| Crystal | Space group | Case | Theory | Result |
|---|---|---|---|---|
| SrScSi4N7 | P63mc | (10-10) surface, ending in N over SrSi (out of SrScSi), 2 N, Sc (out of SrScSi), 2 Si, 2 N and Si2N3, from the bulk band edges | DFT-r2SCAN | E_vac − E_CBM 0.83 eV |
| CuAl2AsSe2 | I-4m2 | (100) surface, ending in CuAl2AsSe2 over CuAl2AsSe2, from the bulk band edges | DFT-r2SCAN | E_vac − E_CBM 3.91 eV |
| CaY₂O₄ | Pnma | (101) surface, terminated by O (out of YO) over O, Y (out of YO) and Ca, from the bulk band edges | DFT-HSE06 | E_vac − E_CBM 1.29 eV |
| Sr₂Ni | C2/m | - | r2SCAN+rVV10 | exfoliation energy 42.6 meV/Å^2; exfoliation energy 209 meV per atom; exfoliation energy E_exf referenced to a more stable stacking sequence 45.4 meV/Å^2; monolayer DOS at EF 0.52 per eV per atom; Φ_monolayer 2.74 eV |